- single Re adatom on suspended graphene containing a H-passivated divacancy, one H on each of its 4 edge atoms: RPBE on r²SCAN+rVV10 geometries (remark: the same calculation in r2SCAN+rVV10 missed its lab check; the highest hop lies on one face, not in the crossing) energy relative to an adatom on the pristine sheet (at the transition state for passing through) -0.11 eV
- Si(100)(2×1)-Cl, one Cl atop each dimer atom, etch step (*Ge)2SiCl2 → the surface without it + SiCl2(g) (SiCl2 leaving; once the site has reacted with 1 Cl2; Ge in place of three of the site's Si neighbours), 1.18 nm² supercell: r²SCAN+rVV10 (remark: includes the strain of a crowded layer) zero-point correction to the reaction energy (to the separated products) -0.09 eV
- amorphous oxide with a metal composition of In:Ga:Zn = 5:1:3, H atom (of a hydroxyl; nearest O at 0.969 and 2.45 Å; its O has Zn at 2.25 Å (which has 5 O), In at 2.33 Å (6 O), In at 2.48 Å (5 O)) at interstitial H (charge +1; as a hydroxyl; nearest metals Zn at 2.6 Å, In at 2.8 Å, Zn at 2.8 Å, In at 2.9 Å and Ga at 3.0 Å): r2SCAN (remark: such values missed their lab check, which had only other elements; a learned potential made the glass; includes a lasting rearrangement of the glass) quadrupole coupling C_Q of ²H 0.298 MHz, field-gradient asymmetry η 0.02
- bare amorphous HfO2, etch step CH3Cl(g) → CH3 (on 1 O) + Cl (on 1 Hf) (CH3Cl breaking its C-Cl bond), 1.19 nm² cell: RPBE//r²SCAN+rVV10 (remark: not checked against measurements; one patch of a glass that a learned potential made) activation barrier (from the adsorbed state) 1.54 eV, transition-state energy (relative to the separated reactants) 1.23 eV, reverse barrier 1.86 eV
- clean Cu(111) surface after uptake of 6.1 N atoms/nm², reaction 1/2 N2(g) → N(surface), 0.66 nm² supercell: RPBE//r²SCAN+rVV10 (remark: r2SCAN+rVV10 missed its lab check; a rebuilt layer, which a real surface needn't reach) mean reaction energy (from zero up to this coverage) 1.71 eV, mean reaction energy (from 4.6 per nm² up to this coverage) 1.95 eV
- OsAl intermetallic [No. 221], chemical (antisite) disorder, chemical long-range order 0.75 on a scale from 0 for random to 1 for ordered: PBEsol density 13.1 g/cm³, volume change from the perfect crystal with as many sites (uncertain by 0.5 points or more) 2.1 %
- gallium aluminum nitride (GaAl$_7$N$_8$) [No. 8], lanthanum replacing gallium, atomically ordered alloy: DD-RSH-CAM emission width at 300 K (electron capture at charge +1) 0.58 eV
- bare TiC(100) surface versus an amorphous HfO$_2$ surface with 6.7 OH per nm², initial uptake of MoO2Cl2 after the inhibitor butanethiol (100 Pa; a full layer wherever it stays), at 10 Pa precursor: transition-state theory on rev-vdW-DF2//r²SCAN+rVV10 (no better than guessing on published processes) (remark: this method missed its lab check on sticking probabilities; first steps on ideal surfaces, not a film's selectivity; one patch of a glass that a learned potential made; the limits are for a further step that takes 1 s or no time; this approach missed its lab check on selectivity) lower limit of log10 of the uptake rate on TiC(100) over that on HfO2 (250 °C) 1.1, upper limit of log10 of the uptake rate on TiC(100) over that on HfO2 (250 °C) 4.9
- α-Al$_2$O$_3$ [No. 167], rhodium replacing aluminum: DD-RSH-CAM (remark: a further charge may be stable; the carriers may be the host's own; a charge may not be stable) highest stable charge 4 e
- amorphous oxide with a metal composition of In:Ga:Zn = 1:3:2, O atom (bonded to 1 Ga and 2 Zn; 3.28 Å from the defect) at interstitial H (charge -1; as H on metal; nearest metals Zn at 1.7 Å, Zn at 1.7 Å, Ga at 2.8 Å, Ga at 3.0 Å and Ga at 3.4 Å): LAK on r²SCAN geometries (remark: such values missed their lab check; a learned potential made the glass; usually not the lowest form at this charge) quadrupole coupling C_Q of ¹⁷O 5.00 MHz
- amorphous In-Ga oxide (In:Ga = 3:1), O atom (bonded to 3 In; 3.87 Å from the defect) at interstitial H (charge +1; as a hydroxyl; nearest metals In at 2.5 Å, In at 2.6 Å, In at 2.8 Å, In at 2.9 Å and In at 2.9 Å): r2SCAN (remark: such values missed their lab check; a learned potential made the glass) quadrupole coupling C_Q of ¹⁷O 5.97 MHz, field-gradient asymmetry η 0.10
- Rh(acac)3* → Rh(acac)2* + acac* on Rh(211), acac: acetylacetonate: optB88-vdW//rev-vdW-DF2 (remark: the same calculation in rev-vdW-DF2 missed its lab check; DFT didn't follow the whole path) activation barrier from the adsorbed reactant 1.08 eV, energy of the transition state relative to the gas-phase reactant -1.90 eV
- reaction of [Pb(H$_2$O)$_6$]²⁺ with C$_2$H$_3$O$_2$⁻ in water to give [Pb(C$_2$H$_3$O$_2$)(H$_2$O)$_3$]⁺ and 3 H$_2$O, ligand, in any protonation state: acetate: r²SCAN-D4/SMD//B3LYP-D4 with 12 explicit outer waters (remark: the same calculation in ωB97M-V/SMD missed its lab check; the method's mean absolute error on like measurements is 1.9 log units) log10 of the binding constant at 25 °C 2.6
- gas-phase negative ion formation via e⁻ + GaHI → GaI + H⁻: B2GP-PLYP-D3(BJ)//ωB97X-D3(BJ) (remark: not checked against measurements) thermochemical threshold energy at 0 K 0.47 eV
- titanium silicide (TiSi) [No. 62], carbon diffusing interstitially, rate-limiting transition state for 3D diffusion, C with 2 Ti and 3 Si neighbors: r2SCAN Bader charge of C -2.14 e, Bader volume of C 12.5 Å³
- β-Si$_3$N$_4$(0001) slab terminated by 6.0 NH$_2$ and 6.0 NH per square nanometer of surface, Ti atom (bonded to 4 Br, and to N of the surface) of intact adsorbed TiBr4, θ = 0.67 nm⁻²: r²SCAN on r²SCAN+rVV10 geometries (remark: less sure, as electrons probably drifted into a level that the hole pulls down) Bader charge of Ti (with the core hole, counting its charge) 1.61 e, adsorbate's gain of Bader electrons with the core hole (which overstates the charge transfer) 0.62